Calculated properties

## C26H24Cd2N6O14 (P-1, No. 2)
r2SCAN+rVV10 results
average net Bader charge per N atom: -0.76 e
average net Bader charge per H atom: 0.18 e
average net Bader charge per Cd atom: 1.37 e
average net Bader charge per C atom: 0.46 e
average net Bader charge per O atom: -1.03 e